| compound | space group | system | theory | minimum optical phonon frequency ω_min at the Γ point (imaginary modes negative) [cm⁻¹] |
|---|---|---|---|---|
| hexagonal PbGe | P6₃mc | - | PBEsol | 20.07 |
| cubic Ag₂TaNbO₆ | Fm-3m | - | SevenNet-l3i5 (machine-learned potential) | -132.3 |
| trigonal HgZnSe₂ | P3m1 | [0001] axis strained uniaxially by -1% | Stillinger-Weber (force field) | 56.13 |
| orthorhombic WMoN₂ | Pmm2 | - | SevenNet-0 (machine-learned potential) | 75.83 |